| Formula | Symmetry | Functional | Calculated E_g [eV] |
|---|---|---|---|
| AlSe | P63/mmc | r2SCAN+rVV10 | 1.43 |
| Ga2MgP4Si | No. 121 | HSE06 hybrid DFT | 2.20 |